Compound & Symmetry & Case & Theory & Remark & Result \\
\hline
BiRuF$_6$ & R$\bar{3}$ & Ti-for-Ru substitution (TiRu), 1 in 4 & r2SCAN+D3(BJ)-ATM & doubtful: the moment doesn't fit the electron count, so bands are partly filled on this k-mesh & total magnetization of the cell 2.918 μ_B; highest spin magnetic moment among all atomic sites 0.602 μ_B \\
In$_2$Ga$_2$Al$_3$As$_7$ & Cm & neutral As vacancy defect (VAs) (site 2 of 7), 56-atom cell & DFT (LDA) & doubtful & total magnetization of the cell 0.422 μ_B; highest spin magnetic moment among all atomic sites 0.042 μ_B \\
germanium difluoride & P2$_1$2$_1$2$_1$ & Bi-for-Ge substitution (BiGe), 1 in 8 & DFT-r2SCAN & - & total magnetization of the cell 1 μ_B; highest spin magnetic moment among all atomic sites 0.272 μ_B \\
germanium disulfide & P4$_2$/nmc & Bi-for-S substitution (BiS), 1 in 16 & DFT (LDA) & doubtful & total magnetization of the cell 0.334 μ_B; highest spin magnetic moment among all atomic sites 0.088 μ_B \\
Cs$_2$RbOCl & Cmcm & P-for-O substitution (PO), 1 in 6 & r2SCAN+D4 & - & total magnetization of the cell 1 μ_B; highest spin magnetic moment among all atomic sites 0.734 μ_B \\
CsNaPbF6 & P312 & neutral F interstitial, 27-atom cell & AM05 & - & total magnetization of the cell 1 μ_B; highest spin magnetic moment among all atomic sites 0.495 μ_B \\
Sr$_2$SbBr & R$\bar{3}$m & neutral Br vacancy defect (VBr), 28-atom cell & DFT-PBEsol & doubtful & total magnetization of the cell 1.001 μ_B \\
GaAl$_5$As$_3$Sb$_3$ & Pm & neutral Sb vacancy defect (VSb) (site 3 of 3), 24-atom cell & DFT (LDA) & doubtful & total magnetization of the cell 0.469 μ_B; highest spin magnetic moment among all atomic sites 0.117 μ_B \\